| crystal | space group | functional | result |
|---|---|---|---|
| Ga4Sb3N | P-43m | r²SCAN | formation energy 0.00 eV atom⁻¹ |
| CdZn2S3 | Cc | a calculation of effective masses (r2SCAN on HSE06's structure, without spin-orbit coupling) | electron effective mass for density of states calculations 0.18 m_e; density of states effective mass of holes mdh 2.06 m_e; avg. mh* 0.87 m_e; minimum energy separation to the next conduction band for states near the CBM 1.36 eV; effective electron mass mn* in the direction of lowest mass 0.19 m_e; largest principal value of the conduction-band effective mass tensor 0.19 m_e |